Calculated properties

With SevenNet-0 (machine-learned potential), we obtain for Ta3WMo [C2/m] a K_0 of 242 GPa.
Calculations on Ti3MoRh2 [P-3m1] with GGA-PBEsol yield a K_0 of 209 GPa.
Calculations on BaSrPtZn [R3m] with GGA-PBEsol yield a K_0 of 23 GPa.
With PET-OMat-S (machine-learned potential), we obtain for HfZrCoSi2 [I-4m2] a K_0 of 147 GPa.
With GGA-PBEsol, we obtain for CaMnRuSi2 [I-4m2] a K_0 of 120 GPa.
With r2SCAN meta-GGA, we obtain for BaSr5N3H3 [P31m] a K_0 of 39 GPa.
Calculations on TiV2 [P63/mmc] with GGA-PBEsol yield a K_0 of 161 GPa.
With GGA-PBEsol, we obtain for MgCd3STe3 [R3m] a K_0 of 43 GPa.
Calculations on Ga2Al2PAs3 [Pmm2] with GAM yield a K_0 of 62 GPa.
Calculations on HfZr3Ta4Nb4 [Cm] with PET-OMat-S (machine-learned potential) yield a K_0 of 136 GPa.
With GGA-PBEsol, we obtain for NiCuIn4 [P4/mmm] a K_0 of 84 GPa.
Calculations on W2Mo4RuIr [Pmmm] with r2SCAN meta-GGA yield a K_0 of 305 GPa.
Calculations on Nb2VCr21 [C2/m] with MACE-MPA-0 (machine-learned potential) yield a K_0 of 228 GPa.
With r2SCAN meta-GGA, we obtain for Nb4Ru4CN3 [I4mm] a K_0 of 298 GPa.
Calculations on W2CoRuCu3Ni [C2/m] with PET-OMat-S (machine-learned potential) yield a K_0 of 217 GPa.
With r2SCAN meta-GGA, we obtain for Hf2TeSe7 [Pm] a K_0 of 42 GPa.
Calculations on CaTcF6 [Fm-3m] with GGA-PBEsol yield a K_0 of 62 GPa.
With PET-OMAD-S+D3(BJ) (machine-learned potential), we obtain for Rb2NaIrCl6 [P-3m1] a K_0 of 13 GPa.
Calculations on Sb4TeSe5 [Cm] with r2SCAN+D3(BJ) yield a K_0 of 33 GPa.
With SevenNet-l3i5 (machine-learned potential), we obtain for LiGaMn2O6 [R3] a K_0 of 139 GPa.
Calculations on Mg3Ga2Al [Ibam] with GGA-PBEsol yield a K_0 of 52 GPa.
Calculations on Cd2Zn3S4Se [Imm2] with MACE-MPA-0+D3(BJ) (machine-learned potential) yield a K_0 of 67 GPa.
With GGA-PBEsol, we obtain for ZnCdAs4 [F222] a K_0 of 50 GPa.
With MACE-MPA-0 (machine-learned potential), we obtain for Cd4ZrTiO8 [P2221] a K_0 of 126 GPa.
With MACE-MPA-0 (machine-learned potential), we obtain for K3MoO3F3 [R3] a K_0 of 24 GPa.
With GGA-PBEsol, we obtain for W2Cr2CN3 [P-6m2] a K_0 of 377 GPa.
Calculations on In3Al4P2As5 [Cm] with GGA-PBEsol yield a K_0 of 68 GPa.
Calculations on CrWB8 [Pmmm] with MACE-MPA-0 (machine-learned potential) yield a K_0 of 311 GPa.
Calculations on SrRh2SiAs [I4mm] with GGA-PBEsol yield a K_0 of 98 GPa.
Calculations on Sr3Ca4Zn [P4/mmm] with GGA-PBEsol yield a K_0 of 18 GPa.
Calculations on ScCu2Ag3 [Imm2] with PET-MAD-S 1.6 (machine-learned potential) yield a K_0 of 91 GPa.
Calculations on Sn5Se6 [C2/m] with PET-OMAD-S (machine-learned potential) yield a K_0 of 37 GPa.